DFT results

ordered GaAs0.25P0.75 (No. 215) | GGA-PBE | ΔE_mix vs. F-43m GaP and F-43m GaAs 6.238 meV per atom